Task: estimate the HSE06+D3(BJ) result for SnHf2S4Se2 (space group No. 156).
Answer: optical absorption threshold at 10 per micron 2.555 eV, reflectance (589 nm) 28.06 %, refractive index at 589 nm 3.253, optical extinction coefficient at a wavelength of 589 nm 0.017, refractive index at 193 nm 2.504 and optical extinction coefficient at a wavelength of 193 nm 1.657

Task: estimate the PET-MAD-S 1.6 (machine-learned potential) result for CdAu2GeS4 (space group No. 121) (remark: without LO-TO splitting).
Answer: top zone-centre optical mode 336 cm^-1

Q: What does DFT-PBEsol give for RbAlSe2O8 (space group P-3m1) (at 8 GPa)?
A: The volume is 13.4 Å³ per atom.

Q: What does DFT-PBEsol give for Fe2SrBa3Se9 (space group No. 156) (pressure: 3 GPa) (remark: not the ground state)?
A: The total magnetic moment per atom is 0.01 μ_B/atom.

Q: What does optB86b-vdW+SOC give for Co2Au2TeO6 (space group No. 12)?
A: The calculated electronic band gap is 0.00 eV.

Task: estimate the DFT (LDA) result for MnFe2Ge3 (space group Cmmm).
Answer: volume 13.7 Å³ per atom

Q: What does revTPSS give for Bi2CuAuO2S2 (space group No. 115) (constrained to the AgCuBi2O2S2 lattice)?
A: The median of the energy distribution of optical transitions is 3.809 eV.

Q: What does DFT-r2SCAN give for YNiIn (space group P-62m) (+1% biaxial strain in the (10-10) plane) (remark: doubtful)?
A: The E_strain is 1.421 meV atom⁻¹.